Simulation summary

rhombohedral RbLuO$_{2}$ [#166], on the lattice of RbScO2 | DFT (PBEsol) | minimum optical phonon frequency ω$_{min}$ at the Γ point (imaginary modes negative): 85.20 1/cm | average electronic part of the relative permittivity: 4.022 | directionally averaged long-wavelength refractive index: 2.006 | refractive index difference n$_{e}$ − n$_{o}$: -0.102
cubic NbAgCu$_{4}$ [#216] | DFT-LDA | minimum optical phonon frequency ω$_{min}$ at the Γ point (imaginary modes negative): 117.5 1/cm